Calculated properties

With a photodiode's simulation (drift-diffusion, with HSE06's gap and AMSET on r²SCAN's bands), we obtain for silver molybdate [Fd3̄m] a bandwidth-efficiency product of 0.00 GHz and a QE (λ = 355 nm) of 0.00 %.

Calculations on boron trioxide-I with a photodiode's simulation (drift-diffusion, with HSE06's gap and AMSET on r²SCAN's bands) yield a bandwidth-efficiency product of 0.00 GHz and a QE (λ = 248 nm) of 0.00 %.

With a photodiode's simulation (drift-diffusion, with HSE06's gap and AMSET on r²SCAN's bands), we obtain for octalithium silicate [P6₃cm] a bandwidth-efficiency product of 0.00 GHz and a QE (λ = 193 nm) of 0.00 %.

With a photodiode's simulation (drift-diffusion, with HSE06's gap and carriers and r²SCAN+rVV10's spectrum), we obtain for Cd₅SeS₄ [R3m] a bandwidth-efficiency product of 0.00 GHz and a QE (λ = 850 nm) of 0.00 %.